- LaScRhSi2 [I-4m2], neutral Rh vacancy, 25-atom cell, from the pure elements: vdW-DF-cx (remark: doubtful: it includes the strain energy of another functional's geometry) ΔEf 2.82 eV
- Mg3AuN [Pm-3m], Se_N, 1 out of 8: HSE (remark: doubtful) substitution energy 1.91 eV
- Ta2NbCoWMo4 [Cm]: GGA-PBEsol D_calc 12.80 g/cc, ⟨dNN⟩ 2.673 Å, unit-cell edge length a 13.31 Å, length of lattice vector b 3.170 Å, unit-cell parameter c 6.998 Å, cell angle beta (conventional cell) 108.2 °
- Y3Sc2In2N7 [Imm2], neutral Y vacancy (site 3 of 3), 28-atom cell: r²SCAN (remark: doubtful: the moment doesn't fit the electron count, so bands are partly filled on this k-mesh) net magnetic moment of the simulation cell (spin only) 2.764 μB, largest single-site spin moment (m_max) 0.468 μB
- Hf2TiInC [P2/m], Ga_In, 1 out of 6: HSE electronic DOS in a window of about ±0.4 eV centered on the Fermi energy 0.456 states/eV per atom
- SrPtH4 [Immm], Au_Pt, 1 out of 6: mBJ calculated largest Eg near the Fermi energy 2.415 eV, calculated ε(lowest unoccupied) − ε(highest occupied) 0.000 eV
- La4HfAs5 [I4], (100)-oriented surface, 14.1 Å slab: optB88-vdW electronic DOS in a window of about ±0.2 eV centered on the Fermi energy 0.251 states/eV per atom
- Mg6SSe5 [C2/m]: N12 mean atomic volume 19.4 Å³ per atom
- Na3Ca2TaO6 [Fddd], neutral Va_Ca, 24-site supercell: r²SCAN+rVV10 net magnetic moment of the simulation cell (spin only) 2 μB, largest single-site spin moment (m_max) 0.572 μB
- SnSi3CGe3 [Pmm2], neutral C vacancy, 32-atom cell, from the pure elements: PET-OMat-S (machine-learned potential) ΔEf -0.11 eV
- stannite Cu2HgSiTe4 [I-42m], Sn_Hg, 1 out of 4: HSE (remark: doubtful) net magnetic moment of the simulation cell (spin only) 0.000 μB
- CeSnS4 [P4/mmm]: SevenNet-0 (machine-learned potential) (remark: doubtful: the cell and its end members may not have kept one structure) ΔH_mix relative to CeS2 (Fm-3m) and SnS2 (Fm-3m) 41.35 meV atom⁻¹